DFT results

formula; system; functional; remark; net Ni growth per cycle (300 °C) [atoms/nm²]; net Si growth per cycle (300 °C) [atoms/nm²]; net Ni growth per cycle (400 °C) [atoms/nm²]; net Si growth per cycle (400 °C) [atoms/nm²]
thermal ALD of Ni2Si on Ni-terminated δ-Ni2Si(100) (axes b < a < c) from NiCp(NO), then Si2H6; doses: 10 Pa for 2 s then 100 Pa for 10 s, with 5 s purges; a mean-field microkinetic model on rev-vdW-DF2 (worse than guessing on published processes); "this model missed its lab check; the precursor already loosens a ligand as it lands; the model has no sink for the precursor's carbon, so any that stays limits growth; saturation is unsure, as dense layers rebuild the surface; no growth of Ni2Si, with solid SiC favoured; that may be false, as this functional puts deposition too far uphill; a gap in growth may be false, as a full layer can jam in the model"; 0.00; 0.00; 0.00; 0.00